Simulation summary

Crystal & Space group & Case & Theory & Result \\
\hline
InGa4ScN6 & Pmm2 & - & MACE-MPA-0 (machine-learned potential) & ΔH$_{f}$ -0.57 eV per atom \\
SnNbHf & I4/mmm, No. 139 & (001) surface, slab thickness = 15.2 Å & PET-OMAD-S (machine-learned potential) & surface formation energy 1.03 J m-2 \\
Sn2SSe3 & Cm & sheet, 1 layer & GW (G0W0@PBE) & calculated E$_{gap}$ 2.09 eV \\
ZrTiSe2Te2 & Pm & - & rVV10 & ΔH$_{f}$ -0.95 eV per atom \\
GaAlN2 & Pna21 & (010) surface, 9.4 Å film & r²SCAN & ionization potential (IP) 6.03 eV \\
K2LiInAs2 & Cmce & (110) surface, 9.9 Å film & r²SCAN & ionization potential (IP) 3.61 eV \\
Pt$_{2}$Se$_{3}$S & C2/m, No. 12 & - & rev-vdW-DF2 & atomic volume 20.0 Å³ per atom \\
MoZrSe$_{3}$Te & P3m1, No. 156 & point defect Cl$_{\mathrm{Se}}$ (site 2 of 3), 1 out of 12 & HSE & DOS within ~0.4 eV of E$_{F}$ 0.326 states/eV per atom \\